Task: estimate the RPBE result for a Ge dangling bond bonded to two Si atoms and one Ge atom near the interface between SiO₂ and fully relaxed Si₀.₂₅Ge₀.₇₅(001) (1.4 Å into the Si0.25Ge0.75 from interface 1, total charge 0, reaction: Ge-H → bare Ge + H in a nearby bond) (remark: one path at one site in one model; more than one step, with one saddle converged; the same calculation in HSE06 missed its lab check).
Answer: activation barrier in the forward direction 1.91 eV and energy of the transition state relative to the final state 0.46 eV

Task: estimate the RPBE result for an O vacancy in the near-interface region of amorphous SiO₂ on a single MoS₂ layer (8.0 Å into the amorphous SiO2 from interface 1, total charge 0, reaction: Si-Si + H2 → Si-H + H-Si) (remark: one path at one site in one model; may include a change elsewhere in the stack; not checked against measurements).
Answer: activation barrier in the forward direction 1.87 eV, energy of the transition state relative to the final state 3.10 eV and EFS − EIS -1.22 eV

Q: What does r2SCAN meta-GGA give for an O vacancy near the interface of Al2O3 on cation-terminated In0.5Ga0.5As(001) (5.8 Å into the amorphous Al2O3 from interface 1, the upper cation-terminated (001) face of In0.5Ga0.5As against Al2O3, total charge 0, reaction: the O vacancy + H2 → 2 H on its cations) (remark: one path at one site in one model; the H2 is bound to the site; not checked against measurements)?
A: The activation barrier in the forward direction is 0.04 eV, the energy of the transition state relative to the final state is 2.00 eV and the EFS − EIS is -1.95 eV.

Q: What does HSE06 hybrid DFT give for near-interface O vacancy in Al₂SiO₅/GaN(0001) (0.8 Å into the amorphous Al2SiO5 from interface 1, the Ga face, (0001), of GaN against Al2SiO5, total charge +2, reaction: H in the O vacancy + H on a nearby anion → the vacancy + H2) (remark: one path at one site in one model; the reactants have a lower arrangement; not checked against measurements)?
A: The activation barrier in the forward direction is 1.42 eV and the EFS − EIS is 1.00 eV.